We ran r2SCAN's bands fitted to HSE06's (with spin-orbit coupling) on tetragonal Ga₄SnTe₉ (P4) (temperature: 600, bands: hse06, carriers: electrons, doping: 19) and found that its electronic band gap used (HSE06 hybrid functional, spin-orbit effects included) is 1.22 eV.
When BeGeSb2 (I-42d) is calculated with r2SCAN's bands fitted to HSE06's (with spin-orbit coupling), the electronic band gap used (HSE06 hybrid functional, spin-orbit effects included) is 0.36 eV.
We ran r2SCAN's bands fitted to HSE06's (with spin-orbit coupling) on trigonal Mg₃AsP (P3m1) (temperature: 900, bands: hse06, carriers: electrons, doping: 19) and found that its electronic band gap used (HSE06 hybrid functional, spin-orbit effects included) is 1.67 eV.
When monoclinic Au₂SbAsTe₂ (Cc) (temperature: 600, bands: hse06, carriers: electrons, doping: 19) is calculated with r2SCAN's bands fitted to HSE06's (with spin-orbit coupling), the electronic band gap used (HSE06 hybrid functional, spin-orbit effects included) is 0.47 eV.
We ran r2SCAN's bands fitted to HSE06's (with spin-orbit coupling) on orthorhombic Cs₂Cu₇Nb₃Te₁₂ (Imm2) (temperature: 300, bands: hse06, carriers: electrons, doping: 19) and found that its electronic band gap used (HSE06 hybrid functional, spin-orbit effects included) is 1.54 eV.
When orthorhombic Na₂AuBi (Cmcm) (temperature: 600, bands: hse06, carriers: electrons, doping: 19) is calculated with r2SCAN's bands fitted to HSE06's (with spin-orbit coupling), the electronic band gap used (HSE06 hybrid functional, spin-orbit effects included) is 0.39 eV.
When tetragonal CuInSiTe₄ (I4̄) (temperature: 900, bands: hse06, carriers: electrons, doping: 19) is calculated with r2SCAN's bands fitted to HSE06's (with spin-orbit coupling), the electronic band gap used (HSE06 hybrid functional, spin-orbit effects included) is 1.37 eV.
We ran r2SCAN's bands fitted to HSE06's (with spin-orbit coupling) on BaMg4SnSb2 (R-3m) (temperature: 900, bands: hse06, carriers: electrons, doping: 19) and found that its electronic band gap used (HSE06 hybrid functional, spin-orbit effects included) is 0.52 eV.
When rhombohedral SnGeTe₂ (R3m) is calculated with r2SCAN's bands fitted to HSE06's (with spin-orbit coupling), the electronic band gap used (HSE06 hybrid functional, spin-orbit effects included) is 0.33 eV.
When orthorhombic indium monosulfide (Pnnm) is calculated with r2SCAN's bands fitted to HSE06's (with spin-orbit coupling), the electronic band gap used (HSE06 hybrid functional, spin-orbit effects included) is 2.20 eV.
We ran r2SCAN's bands fitted to HSE06's (with spin-orbit coupling) on monoclinic Ag₂InGaTe₂Se₂ (Pc) and found that its electronic band gap used (HSE06 hybrid functional, spin-orbit effects included) is 1.12 eV.
We ran r2SCAN's bands fitted to HSE06's (with spin-orbit coupling) on Sn2SbTe2 (R3m) (temperature: 300, bands: hse06, carriers: electrons, doping: 19) and found that its electronic band gap used (HSE06 hybrid functional, spin-orbit effects included) is 0.15 eV.
When cubic Mg₆NiO₈ (Fm3̄m) is calculated with r2SCAN's bands fitted to HSE06's (with spin-orbit coupling), the electronic band gap used (HSE06 hybrid functional, spin-orbit effects included) is 3.16 eV.
When tetragonal LiAuGa₂Te₄ (I4̄2m) (temperature: 600, bands: hse06, carriers: electrons, doping: 19) is calculated with r2SCAN's bands fitted to HSE06's (with spin-orbit coupling), the electronic band gap used (HSE06 hybrid functional, spin-orbit effects included) is 0.73 eV.
When Sb2TeSe2 (Pnma) (temperature: 600, bands: hse06, carriers: electrons, doping: 19) is calculated with r2SCAN's bands fitted to HSE06's (with spin-orbit coupling), the electronic band gap used (HSE06 hybrid functional, spin-orbit effects included) is 1.15 eV.
When orthorhombic Tl₂SiTe₃ (Pnma) (temperature: 600, bands: hse06, carriers: electrons, doping: 19) is calculated with r2SCAN's bands fitted to HSE06's (with spin-orbit coupling), the electronic band gap used (HSE06 hybrid functional, spin-orbit effects included) is 0.33 eV.
When tetragonal Cu₂InBSe₄ (I4̄) is calculated with r2SCAN's bands fitted to HSE06's (with spin-orbit coupling), the electronic band gap used (HSE06 hybrid functional, spin-orbit effects included) is 1.63 eV.
When cubic La₃Au₃Sb₄ (I4̄3d) (temperature: 600, bands: hse06, carriers: holes, doping: 19) is calculated with r2SCAN's bands fitted to HSE06's (with spin-orbit coupling), the electronic band gap used (HSE06 hybrid functional, spin-orbit effects included) is 0.77 eV.
When pyrite-type CdSe₂ (Pa3̄) (temperature: 600, bands: hse06, carriers: electrons, doping: 19) is calculated with r2SCAN's bands fitted to HSE06's (with spin-orbit coupling), the electronic band gap used (HSE06 hybrid functional, spin-orbit effects included) is 1.47 eV.
We ran r2SCAN's bands fitted to HSE06's (with spin-orbit coupling) on orthorhombic Bi₂SeS₂ (Pnma) and found that its electronic band gap used (HSE06 hybrid functional, spin-orbit effects included) is 1.16 eV.
When rhombohedral PbZnTe₂ (R3m) (temperature: 600, bands: hse06, carriers: holes, doping: 19) is calculated with r2SCAN's bands fitted to HSE06's (with spin-orbit coupling), the electronic band gap used (HSE06 hybrid functional, spin-orbit effects included) is 0.98 eV.
We ran r2SCAN's bands fitted to HSE06's (with spin-orbit coupling) on rhombohedral Bi₂GaAsTe₆ (R3) (temperature: 900, bands: hse06, carriers: holes, doping: 19) and found that its electronic band gap used (HSE06 hybrid functional, spin-orbit effects included) is 0.24 eV.
We ran r2SCAN's bands fitted to HSE06's (with spin-orbit coupling) on Ag2SiTe3 (Cc) (temperature: 600, bands: hse06, carriers: electrons, doping: 19) and found that its electronic band gap used (HSE06 hybrid functional, spin-orbit effects included) is 0.83 eV.
When cubic MoSI (F4̄3m) (temperature: 900, bands: hse06, carriers: electrons, doping: 19) is calculated with r2SCAN's bands fitted to HSE06's (with spin-orbit coupling), the electronic band gap used (HSE06 hybrid functional, spin-orbit effects included) is 1.65 eV.
When Cu9Sc5Se12 (P31m) (temperature: 300, bands: hse06, carriers: electrons, doping: 19) is calculated with r2SCAN's bands fitted to HSE06's (with spin-orbit coupling), the electronic band gap used (HSE06 hybrid functional, spin-orbit effects included) is 0.88 eV.
When monoclinic Ag₂Al₂Te₃S (C2) is calculated with r2SCAN's bands fitted to HSE06's (with spin-orbit coupling), the electronic band gap used (HSE06 hybrid functional, spin-orbit effects included) is 2.05 eV.
We ran r2SCAN's bands fitted to HSE06's (with spin-orbit coupling) on orthorhombic Cs₂BiVO₆ (Pnma) (temperature: 900, bands: hse06, carriers: electrons, doping: 19) and found that its electronic band gap used (HSE06 hybrid functional, spin-orbit effects included) is 2.76 eV.
When CsGaP2 (P21/c) is calculated with r2SCAN's bands fitted to HSE06's (with spin-orbit coupling), the electronic band gap used (HSE06 hybrid functional, spin-orbit effects included) is 2.53 eV.
When chalcopyrite ZnSiSb₂ (temperature: 600, bands: hse06, carriers: electrons, doping: 19) is calculated with r2SCAN's bands fitted to HSE06's (with spin-orbit coupling), the electronic band gap used (HSE06 hybrid functional, spin-orbit effects included) is 1.02 eV.
When rhombohedral W₃MoTe₂Se₆ (R3m) (temperature: 600, bands: hse06, carriers: electrons, doping: 19) is calculated with r2SCAN's bands fitted to HSE06's (with spin-orbit coupling), the electronic band gap used (HSE06 hybrid functional, spin-orbit effects included) is 1.34 eV.
We ran r2SCAN's bands fitted to HSE06's (with spin-orbit coupling) on orthorhombic PbSn₂Te₃ (Cmc2₁) (temperature: 600, bands: hse06, carriers: holes, doping: 19) and found that its electronic band gap used (HSE06 hybrid functional, spin-orbit effects included) is 0.42 eV.
When orthorhombic Au₂InGaTe₄ (I222) (temperature: 600, bands: hse06, carriers: holes, doping: 19) is calculated with r2SCAN's bands fitted to HSE06's (with spin-orbit coupling), the electronic band gap used (HSE06 hybrid functional, spin-orbit effects included) is 1.15 eV.